First-principles data

Ru(0001)-(1×1)-H with H in all fcc hollows, surface Ru atom (bonded to 3 H and 9 Ru, and to Al of the adsorbate; level with the adsorbate-free surface's top heavy atom) beside intact adsorbed AlH3(NMe3), coverage 0.99 × 10¹⁴ cm⁻²
functional: r²SCAN ΔSCF on r²SCAN+rVV10 geometries
remark: its lab check passed, but had no case like this
Ru 3d5/2 binding energy (referenced to the Fermi level, calibrated to one measured line): 279.57 eV
binding energy offset of the ruthenium 3d5/2 photoemission peak from the substrate's own peak: -0.43 eV
Ru 3d5/2 CLS in the initial-state approximation, relative to the substrate peak: -0.38 eV
Ru 3d5/2 final-state shift vs. the substrate line: -0.05 eV